First-principles data

With PET-OMAD-S+D3(BJ) (machine-learned potential), we obtain for ordered InSe0.5S0.5 (space group Imm2) a lowest optical phonon at the zone centre (negative if imaginary) of 21.22 cm⁻¹.
With r2SCAN+rVV10, we obtain for a sheet of TlOCl (space group Pmmn) (2 layers) a cleavage energy of 0.22 J/m2.
Calculations on Sc4MoAl3 (space group I4/mmm) with TM (remark: doubtful: the average over energy may be far from the value at the Fermi level itself, and can even change the other way) yield a density of states within about 0.4 eV of the Fermi level of 0.679 states/eV per atom.
With rVV10+SOC, we obtain for the (100) facet of Au6Ag2Zn3 (space group C2/m) (9.2 Å slab) (remark: doubtful) a density of states within about 0.2 eV of the Fermi level of 0.358 states/eV per atom.
Calculations on Mn8V3FeAl4 (space group Pm-3m) with mBEEF (remark: doubtful) yield a net magnetic moment of 1.07 μB/atom.
With SCAN+rVV10, we obtain for the (10-10) surface of ScIn2N3 (space group P-3m1) (8.5 Å film) a work function of 5.24 eV.
Calculations on V2Co2Zn (space group P4/mbm) with PBEsol yield a density of states within about 0.2 eV of the Fermi level of 0.769 states/eV per atom, a shear modulus (Hill average) of 67.00 GPa, a Young's modulus (Hill average) of 181.4 GPa, an elastic constant C11 of 263.4 GPa, an elastic constant C12 of 171.7 GPa and an elastic constant C13 of 171.6 GPa.
With HSE06, we obtain for the (10-10) facet of ordered W1.5Mo1.5Al (space group R32) (8.1 Å slab) a density of states within about 0.2 eV of the Fermi level of 0.516 states/eV per atom.
Calculations on Fe3Co3Ni4 (space group P3m1) with HSE06 yield a density of states within about 0.4 eV of the Fermi level of 0.449 states/eV per atom, a spin polarisation near the Fermi level of -54.20 % and a largest spin moment on one atom of 3.102 μB.
Calculations on As substituting for N (next to 4 Al) in Ga2Al3N4P (space group I-4m2) (1 in 20) with r2SCAN (remark: doubtful) yield a substitution energy of 4.02 eV.
Calculations on CaSn3Se4 (space group Pm-3m) with PBEsol yield a bulk modulus of 55 GPa.
With r2SCAN, we obtain for the (0001) facet of MnPt2Ni9 (space group P-3m1) (12.4 Å slab) a work function of 4.92 eV.
With r2SCAN, we obtain for a P-on-Te substitution (P_Te) (site 1 of 2) in Ge4SSeTe2 (space group R3m) (1-in-8 replacement) a theoretical widest gap near the Fermi level of 0.262 eV and a theoretical gap between filled and empty levels of 0.000 eV.
Calculations on the (001) facet of Sr4IrPd (space group C2/c) (6.4 Å slab) with r2SCAN+SOC (remark: doubtful: it includes the strain energy of another functional's geometry) yield a surface energy of 0.35 J/m2.
Calculations on the (100) surface of CoSn2 (space group I4/mcm) (12.6 Å film) with r2SCAN+rVV10 yield a density of states within about 0.2 eV of the Fermi level of 0.636 states/eV per atom.
Calculations on an In-on-W substitution (In_W) in a sheet of WMoSSe3 (1-in-6 replacement) with MS0 (remark: doubtful) yield an ionization energy of 5.46 eV.
With r2SCAN+SOC, we obtain for the (010) facet of TaPd2 (space group Immm) (9.6 Å slab) (remark: doubtful: it includes the strain energy of another functional's geometry) a surface energy of 2.63 J/m2.
Calculations on a Mo-on-Ru substitution (Mo_Ru) in ruthenium dioxide (RuO2) (space group P42/mnm) (1-in-8 replacement) with HSE06 yield a density of states within about 0.4 eV of the Fermi level of 0.256 states/eV per atom.
Calculations on Au4In3SbO8 (space group R-3m) with PBEsol yield a hole mass (harmonic mean over directions) of 1.492 m_e and an energy of mixing from AuInO2 and AuSbO2 in the R-3m structure of -18.99 meV/atom.
With HSEsol, we obtain for the (001) facet of AgCu3In (space group P-1) (18.2 Å slab) (remark: doubtful: it includes the strain energy of another functional's geometry) a surface energy of 1.17 J/m2.
Calculations on the (10-10) surface of Mg2Ga (space group P-62m) (6.7 Å film) with PET-OMAD-S (machine-learned potential) yield a surface energy of 0.76 J/m2.
With r2SCAN, we obtain for the (11-20) facet of MgCd4S2Te3 (space group R3m) (8.8 Å slab) an electron affinity of 3.88 eV.
With r2SCAN, we obtain for Mo3RuN4 (space group P-6m2) a formation energy of -0.25 eV/atom.
Calculations on LaNi2Ga (space group R-3m) with PBEsol (remark: without LO-TO splitting) yield a highest zone-center phonon frequency of 250 cm-1.